Calculated properties

We ran DFT (r2SCAN) on the (110) InSn2Se4 surface (I-42d, tetragonal) (10.4 Å film) and found that its surface energy is 0.37 J/m².
We ran DFT-PBEsol on the (110) Rb2TeO2F4 surface (C2/m, monoclinic) (5.2 Å film) and found that its electron affinity is 2.30 eV.